[ωB97M-V/SMD//B3LYP-D4 with 12 explicit outer waters] [Y(HO2)3(H2O)3]⁰(aq), roughly capped square antiprismatic, singlet, ligand bound by 3 O and 3 OH, protonated at coordinated O ×3; ligand, in any protonation state: peroxide: Σq_IAO(outer H2O) = 0.04 e
[ωB97M-V/SMD//B3LYP-D4 with 12 explicit outer waters] [ReO3(O2)]- in aqueous media, roughly trigonal bipyramidal, singlet, ligand bound by 2 O; ligand, in any protonation state: peroxide: Σq_IAO(outer H2O) = -0.18 e
[ωB97M-V/SMD//B3LYP-D4 with 12 explicit outer waters] [Ru(SO4)2(H2O)4]- in aqueous media, octahedral, doublet, ligand bound by 2 sulfuryl O; ligand, in any protonation state: sulfate: Σq_IAO(outer H2O) = -0.12 e
[ωB97M-V/SMD//B3LYP-D4 with 12 explicit outer waters] [HfCl(OH)3(H2O)2]⁰(aq), octahedral, singlet: Σq_IAO(outer H2O) = 0.15 e
[ωB97M-V/SMD//B3LYP-D4 with 12 explicit outer waters] aqueous [Zn(HO2)2(H2O)3], trigonal bipyramidal, singlet, ligand bound by 2 O, protonated at O ×2; ligand, in any protonation state: peroxide: Σq_IAO(outer H2O) = -0.02 e
[ωB97M-V/SMD//B3LYP-D4 with 12 explicit outer waters] [Cu(C7H3NO4)(H2O)2]⁰(aq), square pyramidal, doublet, ligand bound by 2 carboxyl O and 1 ring N; ligand, in any protonation state: dipicolinate: Σq_IAO(outer H2O) = 0.01 e
[ωB97M-V/SMD//B3LYP-D4 with 12 explicit outer waters] aqueous species PbCl(H2O)3⁺, seesaw, singlet: Σq_IAO(outer H2O) = 0.29 e
[ωB97M-V/SMD//B3LYP-D4 with 12 explicit outer waters] aqueous species Ni(C5H7O2)(H2O)4⁺, octahedral, triplet, ligand bound by 2 carbonyl O; ligand, in any protonation state: acetylacetonate: Σq_IAO(outer H2O) = 0.20 e
[ωB97M-V/SMD//B3LYP-D4 with 12 explicit outer waters] [Fe(CN)2(H2O)4]⁰(aq), octahedral, quintet, ligand bound by 2 C; ligand, in any protonation state: cyanide: Σq_IAO(outer H2O) = 0.28 e
[ωB97M-V/SMD//B3LYP-D4 with 12 explicit outer waters] aqueous [TiOF3(OH)]²⁻ ion, square pyramidal, singlet: Σq_IAO(outer H2O) = -0.50 e
[ωB97M-V/SMD//B3LYP-D4 with 12 explicit outer waters] aqueous species Co(C3H2O4)(H2O)4⁺, octahedral, singlet, ligand bound by 2 carboxyl O; ligand, in any protonation state: malonate (remark: a structure keeps a stray imaginary mode): Σq_IAO(outer H2O) = 0.50 e
[ωB97M-V/SMD//B3LYP-D4 with 12 explicit outer waters] aqueous species Co(NH3)2(OH)(H2O)3⁺, octahedral, quartet: Σq_IAO(outer H2O) = 0.02 e
[ωB97M-V/SMD//B3LYP-D4 with 12 explicit outer waters] [Cu(C2H6O2)(H2O)5]²⁺ in aqueous solution, octahedral, doublet, ligand bound by 1 alcohol OH, protonated at alcohol O and coordinated alcohol O; ligand, in any protonation state: ethylene glycol (remark: a species often fell apart among outer waters): Σq_IAO(outer H2O) = 0.52 e
[ωB97M-V/SMD//B3LYP-D4 with 12 explicit outer waters] [In(C3H4N2)(OH)(H2O)4]²⁺ in aqueous solution, octahedral, singlet, ligand bound by 1 ring N, protonated at ring N; ligand, in any protonation state: pyrazole (remark: a structure keeps a stray imaginary mode): Σq_IAO(outer H2O) = 0.57 e
[ωB97M-V/SMD//B3LYP-D4 with 12 explicit outer waters] aqueous [Ti(C4H3O6)(OH)3(H2O)]²⁻ ion, octahedral, singlet, ligand bound by 1 alcohol O and 1 carboxyl O, protonated at alcohol O; ligand, in any protonation state: L-tartrate: Σq_IAO(outer H2O) = -0.47 e
[ωB97M-V/SMD//B3LYP-D4 with 12 explicit outer waters] aqueous [Ru(C6H5O)(H2O)5]²⁺, octahedral, doublet, ligand bound by 1 phenolic O; ligand, in any protonation state: phenolate: Σq_IAO(outer H2O) = 0.69 e
[ωB97M-V/SMD//B3LYP-D4 with 12 explicit outer waters] aqueous species Co(C6H5O2)(H2O)4⁺, octahedral, quartet, ligand bound by 1 phenolic O and 1 phenolic OH, protonated at coordinated phenolic O; ligand, in any protonation state: catecholate: Σq_IAO(outer H2O) = 0.27 e
[ωB97M-V/SMD//B3LYP-D4 with 12 explicit outer waters] aqueous species Zn(C3H6NO2)(H2O)4⁺, octahedral, singlet, ligand bound by 1 amine N and 1 carboxyl O; ligand, in any protonation state: β-alaninate: Σq_IAO(outer H2O) = 0.24 e
[ωB97M-V/SMD//B3LYP-D4 with 12 explicit outer waters] aqueous [Ni(HSO4)(H2O)5]⁺, octahedral, triplet, ligand bound by 1 sulfuryl O, protonated at sulfuryl O; ligand, in any protonation state: sulfate: Σq_IAO(outer H2O) = 0.42 e
[ωB97M-V/SMD//B3LYP-D4 with 12 explicit outer waters] [Ru(CH3O3S)(H2O)5]²⁺ in aqueous solution, octahedral, doublet, ligand bound by 1 sulfuryl O; ligand, in any protonation state: methanesulfonate: Σq_IAO(outer H2O) = 0.73 e
[ωB97M-V/SMD//B3LYP-D4 with 12 explicit outer waters] [Fe(C2O4)(H2O)4]⁰(aq), octahedral, quintet, ligand bound by 2 carboxyl O; ligand, in any protonation state: oxalate: Σq_IAO(outer H2O) = 0.10 e
[ωB97M-V/SMD//B3LYP-D4 with 12 explicit outer waters] [Cu(C3H4N2)2(H2O)3]²⁺ in aqueous solution, square pyramidal, doublet, ligand bound by 2 ring N, protonated at ring N ×2; ligand, in any protonation state: imidazole: Σq_IAO(outer H2O) = 0.38 e
[ωB97M-V/SMD//B3LYP-D4 with 12 explicit outer waters] [Si(C4H4O5)(OH)2(H2O)]⁰(aq), trigonal bipyramidal, singlet, ligand bound by 1 alcohol O and 1 carboxyl O, protonated at carboxyl O; ligand, in any protonation state: L-malate: Σq_IAO(outer H2O) = 0.13 e
[ωB97M-V/SMD//B3LYP-D4 with 12 explicit outer waters] [GaF2(OH)(H2O)3]⁰(aq), octahedral, singlet: Σq_IAO(outer H2O) = 0.06 e
[ωB97M-V/SMD//B3LYP-D4 with 12 explicit outer waters] [Pd(C2H3N3)(H2O)3]²⁺ in aqueous solution, square planar, singlet, ligand bound by 1 ring N, protonated at ring N; ligand, in any protonation state: 1,2,4-triazole: Σq_IAO(outer H2O) = 0.55 e
[ωB97M-V/SMD//B3LYP-D4 with 12 explicit outer waters] [Bi(C3H4N2)(OH)(H2O)4]²⁺ in aqueous solution, pentagonal pyramidal, singlet, ligand bound by 1 ring N, protonated at ring N; ligand, in any protonation state: pyrazole: Σq_IAO(outer H2O) = 0.46 e
[ωB97M-V/SMD//B3LYP-D4 with 12 explicit outer waters] [Zn(CH4N2O)(H2O)5]²⁺ in aqueous solution, octahedral, singlet, ligand bound by 1 carbonyl O; ligand, in any protonation state: urea: Σq_IAO(outer H2O) = 0.47 e
[ωB97M-V/SMD//B3LYP-D4 with 12 explicit outer waters] aqueous species Ir(NH3)5(H2O)³⁺, octahedral, singlet: Σq_IAO(outer H2O) = 0.46 e
[ωB97M-V/SMD//B3LYP-D4 with 12 explicit outer waters] [MoCl(OH)2(H2O)3]⁰(aq), octahedral, quartet: Σq_IAO(outer H2O) = -0.02 e
[ωB97M-V/SMD//B3LYP-D4 with 12 explicit outer waters] aqueous species Au(CH4N2S)(H2O)⁺, linear, singlet, ligand bound by 1 S; ligand, in any protonation state: thiourea: Σq_IAO(outer H2O) = 0.28 e
[ωB97M-V/SMD//B3LYP-D4 with 12 explicit outer waters] aqueous species Co(NH3)5(H2O)³⁺, octahedral, singlet: Σq_IAO(outer H2O) = 0.47 e
[ωB97M-V/SMD//B3LYP-D4 with 12 explicit outer waters] aqueous [Sn(C2H4O7P2)(H2O)2]²⁻ ion, seesaw, singlet, ligand bound by 2 phosphoryl O, protonated at alcohol O; ligand, in any protonation state: 1-hydroxyethane-1,1-diphosphonate: Σq_IAO(outer H2O) = -0.52 e